Crystal & System & Functional & Remark & Mean length of the stretching bonds [Å] \\
\hline
α-cristobalite SiO2(101) with 4.9 single silanols per nm² & band of the antisymmetric C-H stretch of CH3 bonded to N (the higher in wavenumber of 2 such; one mode per cell) at the reacting site after the step O-HfCl3* + MeNH2 → O-HfCl2(NHMe)* + HCl (earlier: HfCl4 binds at O-H and loses Cl as HCl), 1.6 nm² cell & PBEsol & another conformer than in r2SCAN+rVV10; the product may have lower forms & 1.101 \\